* Sr4CrMoO8 (space group C2/m), evaluated at temperature T = 600 K: r²SCAN+U third-order force as a percentage of the second-order force for classical thermal displacements 21, four-phonon scattering as a percentage of all scattering of heat-carrying phonons 16, wave-like tunneling share of κL in percent 20
* MgZnO2 (space group I-42d), evaluated at temperature T = 300 K: r2SCAN meta-GGA third-order force as a percentage of the second-order force for classical thermal displacements 20, four-phonon scattering as a percentage of all scattering of heat-carrying phonons 5, wave-like tunneling share of κL in percent 1